GW (G₀W₀@LDA) predicts that tungsten(IV) sulfide in P6_3/mmc ((0001) biaxial strain, ε = -0.5%) has a calculated energy gap of 1.35 eV. In experiments on unstrained WS2 (2H, P63/mmc), the band gap is 1.35 eV (bulk).